Task: estimate the MS1 result for a neutral Ca vacancy in CaGeO3 (space group R-3) (40-atom cell).
Answer: total spin moment per cell 2 μ_B and maximum atom-resolved spin moment 0.376 μ_B

Task: estimate the PBEsol result for a neutral P vacancy (next to 3 Ga and 1 In) in InGa5P3As3 (space group Pmm2) (24-atom cell).
Answer: calculated HOMO-LUMO energy gap ΔE_HL 0.000 eV